Relaxed structures from a DFT study of the gas-phase insertion Nb(CH3)3Cl2 + SiF2 → Nb(SiClF2)(CH3)3Cl

They can include metastable forms and fragments. Learned potentials proposed many of the starting structures.

A free molecule (3 C, 2 Cl, 2 F, 9 H, 1 Nb and 1 Si atoms, singlet), relaxed in ωB97X-D3(BJ):
18
pbc="F F F"
Nb -0.694 -0.241 -0.415
C 0.891 -1.585 -0.944
H 0.366 -2.548 -0.772
H 1.867 -1.617 -0.442
H 1.066 -1.489 -2.03
C -0.978 -1.194 1.461
H -1.041 -2.287 1.33
H -0.124 -0.956 2.118
H -1.909 -0.837 1.933
C -1.068 1.695 0.427
H -2.042 1.487 0.915
H -1.254 2.395 -0.407
H -0.406 2.193 1.149
Cl -2.214 -0.443 -2.103
F 2.505 0.699 -1.772
Si 1.415 1.129 -0.68
F 1.303 2.707 -0.929
Cl 2.317 0.894 1.162

The reactants' complex (3 C, 2 Cl, 2 F, 9 H, 1 Nb and 1 Si atoms, singlet), relaxed in ωB97X-D3(BJ):
18
pbc="F F F"
Nb -0.355 0.113 0.423
C 1.677 0.585 0.781
H 1.665 1.44 1.481
H 2.203 0.867 -0.142
H 2.196 -0.264 1.253
C -1.758 1.693 0.659
H -1.269 2.639 0.37
H -2.602 1.514 -0.028
H -2.133 1.773 1.689
C -1.122 -1.777 -0.17
H -1.118 -1.905 -1.262
H -0.545 -2.59 0.296
H -2.163 -1.813 0.199
Cl -0.206 0.824 -1.851
Cl -0.594 -0.515 2.623
F 1.632 -1.622 -1.153
Si 1.673 -1.042 -2.684
F 2.821 0.079 -2.485
